Calculated properties

According to anisotropic Eliashberg theory in r2SCAN, Ti2Mo2In (I4/mmm) has a r2SCAN superconducting critical temperature from the anisotropic Eliashberg equations of 0.6 K.
According to anisotropic Eliashberg theory in r2SCAN, cubic Cu₂GeLi (Fm-3m) has a r2SCAN superconducting critical temperature from the anisotropic Eliashberg equations of 0.2 K.